formula  case  theory  remark  result
dissociation of adsorbed CH3CH2I into CH2CH2I* and H* on Ru(0001) bearing 2.9 trimethylenemethane per nm²  1.02 nm² cell, tmm: trimethylenemethane  rev-vdW-DF2  this method missed its lab check on clean surfaces' barriers; an adsorbed state may be short-lived; further bonds break past the saddle  reverse reaction barrier with respect to separately adsorbed products 0.29 eV
IrH(PF3)4* dissociation to Ir(PF3)4* + H* on P/Ir(111) with 5.0 P atoms/nm²  A = 1.61 nm²  RPBE//rev-vdW-DF2  -  reverse reaction barrier with respect to separately adsorbed products 1.27 eV; transition-state energy referenced to the vapor-phase reactant 1.99 eV